{"formula": "ZrFe2SiP", "sg": "I4mm, No. 107", "xc": "r2SCAN meta-GGA", "number of electrons in occupied 3p states per P atom": 3.6, "centroid of the occupied P 3p PDOS (E_F = 0) [eV]": -5.36}